{"compound": "(10-12) ruthenium grain boundary modeled in a 2-fold cell and decorated with interstitial oxygen in voids 2 and 3", "method": "PET-MAD (a learned potential)", "E_seg per defect [eV]": -0.882, "grain boundary excess energy [J m⁻²]": -0.0842, "grain-boundary free volume [angstrom]": 0.546}
{"compound": "Σ5(210) GB in Mo with interstitial O at site 1", "method": "PET-MAD (a learned potential)", "E_seg per defect [eV]": -2.89, "grain-boundary free volume [angstrom]": 0.528}